{"compound": "the aqueous reaction CH3C(O)OOH + Si(GeH3)3(SiH2OH) → CH3COOH + Si(GeH3)3(OSiH2OH)", "system": "undissociated molecules at 1 mol/L in pure water, no explicit solvent", "method": "r2SCAN-D4/SMD//B3LYP-D4", "remark": "checked against only a few measurements", "reaction Gibbs energy Δ_rG at 25 °C [kJ/mol]": -484.8}
{"compound": "conversion of H2O and Ge(OH)3(GeH3) to GeH4 and Ge(OH)4 in an aqueous medium", "system": "undissociated solutes at 1 mol L⁻¹ in pure water, no explicit solvent molecules", "method": "r2SCAN-D4/SMD//B3LYP-D4", "remark": "checked against only a few measurements", "reaction Gibbs energy Δ_rG at 25 °C [kJ/mol]": -10.1}